{"compound": "extra O atom at an interstitial site near the amorphous HfO2/amorphous InGaZn4O7 interface", "system": "0.5 Å into the amorphous InGaZn4O7 from interface 1, bonded to 2 O at charge +2, bonded to 2 Hf + 1 Zn at charge -2", "method": "HISS", "remark": "one site in one model; a metastable level in HSE06; the glass itself may hold the carrier; the defect moves or rebonds away from this site; its depth differs with its charge; the same calculation in HSE06 missed its lab check", "transition level above valence band of amorphous InGaZn4O7 (+1/0) [eV]": 0.80}